low-cristobalite SiO2 (101) facet terminated by single silanols at 4.9/nm², C atom (in C6H16NSi; bonded to 2 H, N and C; one of 2 alike) of the adsorbed product of the step O-H* + SiMe3(NEt2) → O-SiMe2(NEt2)* + CH4, adsorbate coverage of 0.61 per nm² by r2SCAN ΔSCF on r2SCAN+rVV10 geometries (remark: not checked against measurements; the product may have lower forms) -> core-level C 1s binding-energy shift (relative to C bonded to 2 H, N and C in gaseous SiMe3(NEt2)) 0.00 eV, initial-state part of the C 1s shift (relative to C bonded to 2 H, N and C in gaseous SiMe3(NEt2)) 0.68 eV, final-state (screening) part of the C 1s shift (relative to C bonded to 2 H, N and C in gaseous SiMe3(NEt2)) -0.68 eV